## ordered Zr0.5Ti0.5O2 in #13, +2% (010) biaxial strain
DFT-r2SCAN results
remark: doubtful
directionally averaged hole effective mass (harmonic mean): 1.871 m_e

## BaHF in F-43m
LAK results
Hill-averaged Poisson ratio: 0.281
longitudinal sound speed in the polycrystalline material: 4.300 km s⁻¹
S-wave velocity of the polycrystalline material: 2.374 km s⁻¹
θ_D from elastic constants: 286.1 K

## ordered GeSe0.5Te0.5 in #8, Cm chemical order, 56% hetero-pairs
DFT (LDA) results
remark: doubtful: it includes the strain energy of another functional's geometry
formation energy from the elements: -0.12 eV per atom

## ordered InP0.25As0.75 in #160
DFT-r2SCAN results
remark: doubtful: the gap is so narrow that the bands may be inverted
CBM effective mass: 0.02 m_e